| crystal | space group | method | shear modulus G [GPa] | Young's modulus of elasticity [GPa] |
|---|---|---|---|---|
| CaO3 | P-421m | r2SCAN+rVV10 | 52 | 133 |
| ErAgSe2 | P212121 | r²SCAN | 25 | 66 |